Simulation summary

Calculations on Rh/NiSi(010) (single adatom, clean surface, Pnma setting with b shortest) with rev-vdW-DF2 (remark: the same calculation in r2SCAN+rVV10 missed its lab check on metal adatoms; the thin slab distorts; the surface is metastable, as it has a lower form) yield an adsorption energy from the free atom (negative if bound) of -6.996 eV.

With transition-state theory on RPBE//r²SCAN+rVV10, we obtain for the reaction PH3(g) → PH2* + H* (dissociative adsorption; PH2 goes to the Si atom and H to the C atom) at the two atoms of one dimer (bare Si and bare C) on 2×1-reconstructed clean Si(001) (A = 2.36 nm² per surface cell) (remark: r2SCAN+rVV10 missed its lab check on barriers) a log10 of the rate of crossing the barrier in s⁻¹ (from the gas at 1 Torr, per free site, 400 °C) of 0.2, a log10 of the rate of crossing the barrier in s⁻¹ (from the gas at 1 Torr, per free site, 600 °C) of 0.8, a log10 of the rate of crossing the barrier in s⁻¹ (from the gas at 1 Torr, per free site, 800 °C) of 1.2 and a log10 of the rate of crossing the barrier in s⁻¹ (from the gas at 1 Torr, per free site, 1000 °C) of 1.5.

Calculations on the gas-phase dissociation nPr → C2H4 + CH3 (parent molecule: propyl radical) with B2GP-PLYP-D3(BJ)//ωB97X-D3(BJ) (remark: not checked against measurements) yield a bond dissociation energy at 0 K of 0.97 eV.

With RPBE, we obtain for the Σ13 (431)[-111] symmetric tilt grain boundary in CsCl-type RuAl (remark: not checked against measurements) a grain boundary energy of 1.417 J/m².

Calculations on Ir on Hf's site in monoclinic HfO2 (space group P21/c) (net spin 0 μB at charge -1 and 1 μB at charge -2) with HISS (remark: one charge is never the lowest (negative U); this method missed its lab check) yield a transition level above valence band (-1/-2) of 5.43 eV and a transition level below conduction band (-1/-2) of 1.14 eV.

Calculations on gaseous Y(iPr-fmd) (name: (N,N'-diisopropylformamidinato)yttrium) with ωB97M-V//ωB97X-D3(BJ) yield a change in the cation's energy on relaxing from the neutral's geometry of -0.12 eV.

Calculations on an O atom (bonded to 1 In and 2 Ga at 1.82 to 2.18 Å) in low-density amorphous InGaZnO4 (5.53 g/cm³) (pristine, quenched model 1) with LAK on r²SCAN geometries (remark: such values missed their lab check; a learned potential made the glass) yield a quadrupole coupling C_Q of ¹⁷O of 4.58 MHz.

Calculations on the gas-phase reaction Sn(NEt2)2 → Sn(NEt2) + NEt2 with ωB97M(2)//PBE0-D3(BJ) (remark: not checked against measurements) yield a bond dissociation enthalpy at 298 K of 249.7 kJ/mol.

Calculations on InGaZnO4 (R3m) with H on 2.78% of the O sites (1.4×10²¹ cm⁻³) (crystal with Ga and Zn in separate layers, periodic array of neutral dopants, site beside 1 Ga and 3 Zn, at the undoped r2SCAN lattice, site symmetry m, no spin-orbit coupling) with HSE06 on r²SCAN geometries (remark: this method missed its lab check) yield an optical effective mass along c (undoped host with as many electrons in rigid bands) of 0.534 m_e and an optical effective mass perpendicular to c (undoped host with as many electrons in rigid bands) of 0.424 m_e.

Calculations on the band of the Si-H stretch of SiH bonded to C and two Si (one mode per cell) at the reacting site after the step SiH2Cl2(g) → SiHCl2* + H* (at the two atoms of one dimer (bare Si and bare C)) on clean (2 × 1) Si(001) surface (in-plane cell area of 2.4 nm²) with r²SCAN+rVV10 (remark: not checked against measurements; this method's intensities are noisy on Si and Ge, and weak ones by twofold or more; the product may have lower forms) yield an infrared intensity (per cell, field normal to the surface) of 11 km/mol.

With r²SCAN+rVV10, we obtain for the (21-30)-plane 180° domain wall of wz-Al0.833Ga0.167N (kinked IDB*, kink spacing 2½ cells, migrating by kink motion, single random configuration of 216 sites) a mean bond length of Al (inside a domain) of 1.890 Å, a mean bond length of Ga (inside a domain) of 1.940 Å, a mean bond length of Al (at the wall) of 1.884 Å and a mean bond length of Ga (at the wall) of 1.934 Å.

Calculations on monoclinic NaGe6As6 (space group C2/m) (r2SCAN-relaxed structure, b < c < a) with r²SCAN+SOC yield a mean Fermi velocity of 4.63 ×10⁵ m/s.

Calculations on orthorhombic Ta3O8 (space group Pmma) with RPBE//rev-vdW-DF2 (remark: not checked against measurements; open d shells are described poorly without a U) yield an energy of formation of -2.49 eV/atom.

Calculations on the gas-phase ion-pair formation e⁻ + AlMe3(PH3) → AlMe3⁻ + PH3⁺ + e⁻ with PBE0-D3(BJ)//ωB97X-D3(BJ) (remark: not checked against measurements) yield a thermochemical threshold energy at 0 K of 10.19 eV.

Calculations on the reaction C (adatom) + Ge (top layer) → C (top layer) + Ge (adatom) (incorporation of an adatom) on clean 2×1 Si(001) with all top-layer sites occupied by germanium (A = 2.36 nm² per surface cell) with rev-vdW-DF2//r²SCAN+rVV10 (remark: not checked against measurements; includes a rearrangement of the surface) yield an incorporation energy (negative if favourable) of -1.42 eV.

Calculations on an isolated pair of neutral Cd and Tl atoms (lowest electronic state found, spin-unrestricted) with scalar-relativistic r²SCAN yield an expectation value of S² (0.4 Å apart) of 0.76, an expectation value of S² (0.45 Å apart) of 0.75, an expectation value of S² (0.5 Å apart) of 0.76, an expectation value of S² (0.6 Å apart) of 3.76, an expectation value of S² (0.7 Å apart) of 0.76 and an expectation value of S² (0.8 Å apart) of 0.75.